Calculated properties

Calculations on W_Hf–H_i in monoclinic HfZrO4 (Pc) (ordered alloy, lowest-energy configuration for each charge state) with r2SCAN (remark: not checked against measurements) yield a transition level ε(0/−) measured from the VBM of 3.43 eV, a pressure coefficient of the (0/-1) transition level relative to the valence band maximum of 30 meV/GPa and a pressure coefficient of the energy separation from the (0/-1) level up to the CBM of -17 meV/GPa.

Calculations on B_i in AlN with G₀W₀@r2SCAN + r2SCAN relaxation energies (remark: a lower state may be missing; the host's gap may be too narrow; not converged with the cell's size; not checked against measurements) yield a transition level ε(2+/+) measured from the VBM of 2.60 eV and a transition level ε(+/0) measured from the VBM of 4.39 eV.

With r2SCAN+rVV10+SOC, we obtain for Ta on W's site beside O on Se's site in free-standing monolayer 2H-WSe2 (remark: a carrier spreads over the cell; such values missed their lab check) a transition level ε(0/−) measured from the VBM of 0.36 eV, a transition level ε(0/−) measured down from the CBM of 1.05 eV and a CTL (0/-1) w.r.t. vacuum of -4.73 eV.

With G₀W₀@r2SCAN + r2SCAN relaxation energies, we obtain for Li_Y in cubic Y2O3 (lattice site of multiplicity 8 and Wyckoff letter a, bonded to 6 O, bond lengths averaging 2.28 Å) (remark: the host's gap may be too narrow; the carriers probably lie mostly on the host's atoms; not converged with the cell's size; not checked against measurements) a transition level ε(2+/+) measured from the VBM of 1.42 eV.

Calculations on P_i in γ-InSe with HSE06 (remark: a lower state may be missing; this method missed its lab check) yield a transition level ε(+/0) measured from the VBM of 0.43 eV, a transition level ε(+/0) measured down from the CBM of 0.73 eV, a transition level ε(0/−) measured from the VBM of 0.70 eV and a transition level ε(0/−) measured down from the CBM of 0.46 eV.

Calculations on B_C–B_Si in 4H-SiC (P63mc) (most stable configuration of each charge state) with DD-r2SCAN (remark: the pair may not be bound; not checked against measurements) yield a transition level ε(−/2−) measured from the VBM of 1.98 eV, a pressure coefficient of the (-1/-2) transition level relative to the valence band maximum of 2 meV/GPa and a pressure coefficient of the energy separation from the (-1/-2) level up to the CBM of 1 meV/GPa.

Calculations on Li interstitial in a-SiOCN with 11% H (averaged over the lowest-energy site in each cell) with DD-PBE0 on r2SCAN geometries (remark: not checked against measurements; the glass is a bond-switching model; charge or spin leaves the guest in some cells) yield a transition level ε(+/0) measured from the VBM of 5.44 eV.

With DD-RSH-CAM, we obtain for Pd_Zr in ferroelectric orthorhombic ZrO2 (remark: less sure for a partly filled d or f shell; the carriers may be the host's own; a charge may not be stable) a transition level ε(2+/+) measured from the VBM of 1.33 eV and a transition level ε(2+/+) measured down from the CBM of 5.14 eV.

Calculations on Ta_Mo in 2H-MoTe2 with DD-RSH-CAM (remark: spin-orbit coupling matters here, and is left out; may be too deep; less sure for a partly filled d or f shell; this method missed its lab check) yield a transition level ε(0/−) measured from the VBM of 0.20 eV and a transition level ε(0/−) measured down from the CBM of 0.94 eV.

With HSE06, we obtain for Fe_Si in beta-Si3N4 (total magnetic moment 5 μB for q = -1 and 4 μB for q = -2) a transition level ε(−/2−) measured from the VBM of 3.69 eV and a transition level ε(−/2−) measured down from the CBM of 2.08 eV.

With G₀W₀@r2SCAN + r2SCAN relaxation energies, we obtain for Zr_C in cubic diamond (C) (remark: less sure for a partly filled d or f shell; the host's gap may be too narrow; not converged with the cell's size; not checked against measurements) a transition level ε(+/0) measured from the VBM of 0.79 eV and a transition level ε(0/−) measured from the VBM of 5.13 eV.

Calculations on interstitial Ru in ZnTe (F-43m) with HSE06 (remark: a lower state may be missing; spin-orbit coupling matters here, and is left out; less sure for a partly filled d or f shell; this method missed its lab check) yield a transition level ε(+/0) measured from the VBM of 0.79 eV and a transition level ε(+/0) measured down from the CBM of 1.53 eV.